La_Ga in alpha-gallium oxide (charge q = 0, with off-site relaxation of La, n_def = 1×10²⁰ cm⁻³, avg. over directions) was studied in PBEsol (partly with r2SCAN force constants) + T-matrix and Boltzmann transport (remark: the same calculation in r2SCAN missed its lab check; the change in the bonds probably reaches beyond the atoms calculated), where its lattice thermal conductivity κ_L at 300 K in the mass-only approximation for defect scattering equals 14.2 W/m-K and its phonon thermal conductivity at 300 K with defect-induced force-constant changes but no mass difference equals 13.5 W/m-K.

Within PBEsol (partly with r2SCAN force constants) + T-matrix and Boltzmann transport, Na on C's site in 3C-SiC (F-43m) (charge +2, 1 unpaired electron, Na relaxed off the site, no free-carrier scattering) (remark: the same calculation in r2SCAN missed its lab check on dopants that give free carriers; the defect's scattering is probably a little low; leaves out scattering by the defect's spin or reorientation; rough, as it's largely extrapolated to long waves; from a small supercell, whose images affect the defect strongly; rough, as an atom is too loosely held to be harmonic) is found to have a κ_L at 300 K with 1 × 10²¹ defects/cm³ of 55.9 W/m-K.

ZnInGaO4 (R3m) (ordered model) was studied in HSE06 (partly with r2SCAN force constants) + Boltzmann transport (3- and 4-phonon and isotope scattering) (remark: not checked against measurements; the real, disordered material conducts heat much less well), where its lattice thermal conductivity along the c axis at 300 K equals 17.8 W/m-K.

La on In's site in bixbyite In2O3 (Ia-3) (C2-symmetric In site, charge +2, no free-carrier scattering) was studied in PBEsol (partly with r2SCAN force constants) + T-matrix and Boltzmann transport (remark: the same calculation in r2SCAN missed its lab check on dopants that give free carriers; the defect's scattering is probably a little low; rough, as it's largely extrapolated to long waves; rough, as an atom is too loosely held to be harmonic), where its κ_L at 300 K with 1 × 10²¹ defects/cm³ equals 3.47 W/m-K.